DFT results

formula & case & functional & remark & result \\
\hline
AlMe2Cl adsorbed on fluorinated monoclinic HfO2(-111), with 18.3 F per nm² & molecularly adsorbed at 0.76 per nm² & rev-vdW-DF2//r2SCAN+rVV10 & not checked against measurements; the surface is metastable, as it has a lower form; a bond of the surface opens & adsorption energy relative to half a free dimethylaluminum chloride molecule, [AlMe2Cl]2 -0.52 eV \\
non-crystalline In₂O₃ & O atom (bonded to 4 In; 3.51 Å from the defect) at interstitial H (charge -1; as H on metal; nearest metals In at 1.8 Å, In at 2.2 Å, In at 2.8 Å, In at 3.4 Å and In at 3.5 Å) & r2SCAN & such values missed their lab check; a learned potential made the glass; usually not the lowest form at this charge & nuclear quadrupole coupling constant C_Q of ¹⁷O 3.38 MHz; asymmetry η_Q of the quadrupole coupling tensor 0.64 \\
CH₃C(O)₂CHC(CH)O/Ru(101̄5) & - & optB88-vdW//rev-vdW-DF2 & the same calculation in rev-vdW-DF2 missed its lab check & formation energy relative to CH₄(g), H₂O(g) and H₂(g) 3.98 eV \\
rutile-phase TiO₂ & (111) film clamped to the lattice of WO2, space group C2/c, the ideal rutile cell's axes a ≤ b, single domain at 0 K and fixed strain & PBEsol & the same calculation in r2SCAN+rVV10 missed its lab check; undoped rutile TiO2 comes out much too soft & smallest principal component of the static permittivity tensor 42.9; second-largest eigenvalue of the total (electronic + ionic) dielectric tensor 104; static relative permittivity ε_r (maximum principal value) 168 \\